DFT-r2SCAN gives an isolated sheet of Sn<sub>2</sub>ZrSe<sub>5</sub>S a CBM effective mass of 0.56 mₑ.
DFT-r2SCAN predicts that ordered MgSn<sub>0.25</sub>Ge<sub>0.25</sub>Si<sub>0.5</sub>N<sub>2</sub> (P1) has a CBM effective mass of 0.32 mₑ.
DFT (LDA) gives PbZrBa<sub>2</sub>O<sub>6</sub> (I4/m) a CBM effective mass of 0.37 mₑ.
DFT-PBE gives ordered Al<sub>0.25</sub>Ga<sub>0.75</sub>P<sub>0.25</sub>As<sub>0.5</sub>Sb<sub>0.25</sub> (Cm) (remark: doubtful: the gap is so narrow that the bands may be inverted) a CBM effective mass of 0.03 mₑ.
r²SCAN+rVV10 predicts that an isolated sheet of ordered In<sub>0.5</sub>Ga<sub>0.5</sub>S (R3m) (1-layer-thick film) has a CBM effective mass of 0.23 mₑ.
DFT-PBEsol predicts that ordered Sc<sub>0.5</sub>In<sub>0.5</sub>N (C2/m) (remark: doubtful) has a CBM effective mass of 0.63 mₑ.
DFT-PBEsol gives NaH<sub>3</sub>SeO<sub>5</sub> (Cc) a CBM effective mass of 0.66 mₑ.
DFT-PBE gives ScInAl2N4 (R-3m) a CBM effective mass of 0.48 mₑ.
LAK predicts that KTlTiF6 (P3m1) (remark: doubtful) has a CBM effective mass of 8.41 mₑ.
DFT-PBE gives In2Sc3AlN6 (Cm) (remark: doubtful) a CBM effective mass of 0.52 mₑ.
DFT-r2SCAN gives ordered Ga<sub>0.75</sub>Al<sub>0.25</sub>P<sub>0.75</sub>Sb<sub>0.25</sub> (Pmm2) (remark: doubtful) a CBM effective mass of 0.19 mₑ.
DFT-PBEsol gives Ca2ZnN2 (I4/mmm) a CBM effective mass of 1.22 mₑ.